rMS-RPBEl gives Ca2MgSe3 in Cc (remark: doubtful: it includes the strain energy of another functional's geometry) an energy of mixing from MgSe and CaSe in the F-43m structure of 17.15 meV/atom. PET-OMAD-S (machine-learned potential) gives Ca3MgSe4 in P-43m an energy of mixing from MgSe and CaSe in the F-43m structure of 16.69 meV/atom.